Simulation summary

Calculations on La2Pt2Si (Immm) with r2SCAN yield an E_f of -1.12 eV atom⁻¹. Calculations on GdNi2O4 (Fd-3m) with r2SCAN+U yield an E_f of -1.91 eV atom⁻¹. Calculations on Mn3Rh5B2 (P4/mbm, #127) with r2SCAN yield an E_f of -0.49 eV atom⁻¹. With r2SCAN, we obtain for YPt2Al3 (P6/mmm, #191) an E_f of -1.12 eV atom⁻¹. With r2SCAN, we obtain for K4LiNp3O12 (Im-3m, #229) an E_f of -2.71 eV atom⁻¹. With r2SCAN, we obtain for Mn2Pd6Ag (C2/m, #12) an E_f of -0.30 eV atom⁻¹. Calculations on Yb2NpO6 (P4_2/mnm, #136) with r2SCAN yield an E_f of -3.31 eV atom⁻¹. With r2SCAN, we obtain for LuTaB4 (Immm, #71) an E_f of -0.84 eV atom⁻¹. Calculations on LaCuSi3 (Cmmm, #65) with r2SCAN yield an E_f of -0.45 eV atom⁻¹. Calculations on SrHfN2 (I-42d, #122) with r2SCAN yield an E_f of -1.54 eV atom⁻¹. Calculations on Cs2HgSnI4 (C2/m, #12) with r2SCAN+rVV10 yield an E_f of -1.04 eV atom⁻¹. With r2SCAN, we obtain for ZrPSe (Immm, #71) an E_f of -1.30 eV atom⁻¹. Calculations on KPbTiCl6 (Cc) with r2SCAN+U+rVV10 yield an E_f of -1.81 eV atom⁻¹. With r2SCAN, we obtain for Ti8C2N (C2/m) an E_f of -0.72 eV atom⁻¹. Calculations on Ba2MgAu3 (Fmmm, #69) with r2SCAN yield an E_f of -0.67 eV atom⁻¹. Calculations on La2Rh4ZnAs3 (P-4m2) with r2SCAN yield an E_f of -1.00 eV atom⁻¹. Calculations on MgCrTeO6 (P-31c, #163) with r2SCAN yield an E_f of -1.76 eV atom⁻¹. With r2SCAN, we obtain for La6PtIn3 (Pnnm, #58) an E_f of -0.62 eV atom⁻¹. Calculations on YMg9Zn3 (C2/m, #12) with r2SCAN yield an E_f of -0.11 eV atom⁻¹. With r2SCAN+rVV10, we obtain for Ba4Pt2I (R-3m) an E_f of -1.05 eV atom⁻¹. With r2SCAN, we obtain for Cu3CoS4 (P-43m, #215) an E_f of -0.28 eV atom⁻¹. Calculations on CsTlGeO2Se (P-1, #2) with r2SCAN+rVV10 yield an E_f of -1.35 eV atom⁻¹. With r2SCAN, we obtain for CoNi4Pt (Imma, #74) an E_f of 0.04 eV atom⁻¹. Calculations on DyAgGe (P-62m, #189) with r2SCAN yield an E_f of -0.73 eV atom⁻¹. With r2SCAN, we obtain for RbPu2F7 (Cmmm, #65) an E_f of -3.87 eV atom⁻¹. With r2SCAN, we obtain for MoMnFe (Imma) an E_f of 0.17 eV atom⁻¹. Calculations on MnFe2 (Immm, #71) with r2SCAN yield an E_f of 0.14 eV atom⁻¹. Calculations on V3PtN (C2/m, #12) with r2SCAN yield an E_f of -0.84 eV atom⁻¹. Calculations on Ti8Nb2Ir (C2/m, #12) with r2SCAN yield an E_f of -0.20 eV atom⁻¹. With r2SCAN+rVV10, we obtain for AgPbBr4 (P21/c) an E_f of -0.62 eV atom⁻¹. With r2SCAN+U+rVV10, we obtain for Ni(NH3)6(I3)2 (C2/c, #15) an E_f of -0.41 eV atom⁻¹. Calculations on CrFe2Pt9 (P4/mmm) with r2SCAN yield an E_f of -0.31 eV atom⁻¹.